{"compound": "CaTl2Si2", "space_group": "P4mm, no. 99", "system": "(110) plane strained biaxially by -0.5%", "method": "SevenNet-0 (machine-learned potential)", "V/N [Å^3/atom]": 30}